HSE06 run on (10-10)-oriented Ni5Cr surface [No. 189], thickness t = 7.4 Å finished: net moment = 1.3 μB/atom
PBEsol run on Bi4Sn2In5 [No. 10], Va_In^{0} center (site 3 of 3), 33-site supercell finished: density of states within about 0.4 eV of the Fermi level = 0.497 states/eV per atom
HSE06 run on rhombohedral antimony(III) telluride [No. 166], Ni_Sb center, site fraction 1/14 finished: calculated widest gap near the Fermi level = 0.358 eV, largest spin moment on one atom = 1.386 μB; vs measured: undoped Sb2Te3 (R-3m): band gap 0.3 eV (300 K)
SevenNet-0 (machine-learned potential) run on B5N4As [No. 44] finished: bulk modulus = 271 GPa
r²SCAN run on Pd3S2 [R32] finished: volume = 17 Å³/atom
PET-OMAD-S (machine-learned potential) run on Hf2TlC [P63/mmc], (10-10) surface, 11.5 Å film finished: surface energy = 2.2 J/m2
PBEsol run on In4AuPd5 [No. 123], Va_Pd^{0} center (next to 4 Au, 4 In and 6 Pd), 40-atom supercell, referenced to the pure elements finished: defect formation energy = 0.9 eV
PBEsol run on Ni2LaBaAs2 [No. 164] finished: density of states within about 0.2 eV of the Fermi level = 0.469 states/eV per atom, shear modulus (Hill average) = 38.75 GPa, Young's modulus (Hill average) = 100.8 GPa, elastic constant C11 = 148.2 GPa, elastic constant C12 = 75.40 GPa, elastic constant C13 = 50.29 GPa
HSEsol+SOC run on (100)-oriented AlGaSb2 surface [No. 31], thickness t = 13.0 Å finished: calculated smallest direct gap = 1.483 eV
PBEsol run on Mg3Pd [P63cm], neutral Mg-on-Pd antisite, 24-atom cell, Pd-rich finished: defect formation energy = 2.8 eV
LDA run on Ta2Zr3C5, thin (100)-oriented layer, approximately 14 Å thick, {211} in cubic notation finished: calculated band gap = 0.0 eV
HSE06 run on CuSrTeF [No. 129], Y_Sr center, 25% Y-doped finished: calculated widest gap near the Fermi level = 1.464 eV, calculated gap between filled and empty levels = 0.506 eV, net spin moment of the cell = 1 μB, largest spin moment on one atom = 0.360 μB
r²SCAN run on Pb4S3Se [No. 166], Va_Pb^{0} center (next to 6 S), 32-site supercell finished: mean outward shift of the defect site's first shell of neighbours = 0.162 Å, largest shift of a host atom = 0.178 Å
r²SCAN run on Sr2Rh4GeSb3 [P-4m2], neutral Rh-on-Sb antisite (4-fold site), 30-atom cell, from the pure elements finished: defect formation energy = 1.2 eV
PBEsol run on Zr4GaSi [I422], neutral Zr interstitial, 24-atom cell finished: density of states within about 0.4 eV of the Fermi level = 0.716 states/eV per atom
MACE-MPA-0 (machine-learned potential) run on Co3Al2Si [P4/mmm] finished: elastic constant C44 = 138.4 GPa, Poisson's ratio (Hill average) = 0.284, longitudinal speed of sound in a polycrystal = 7.295 km/s, transverse speed of sound in a polycrystal = 4.004 km/s, elastic Debye temperature = 594.3 K